Computed values

CNH* dissociation into NH* and C* on Ru(10-11)
functional: rev-vdW-DF2
remark: this method missed its lab check
activation energy (E$_{a}$) relative to the adsorbed reactant state: 0.84 eV

MoF$_{6}$* → MoF$_{5}$* + F* on Mo(321) precovered with 10.8 H/nm², 1.11 nm² cell
functional: r2SCAN+rVV10//rev-vdW-DF2
remark: the same calculation in rev-vdW-DF2 missed its lab check on clean surfaces' barriers; an adsorbed state may be short-lived; a ligand has nearly left the adsorbed molecule; further bonds break past the saddle
activation energy (E$_{a}$) relative to the adsorbed reactant state: 0.01 eV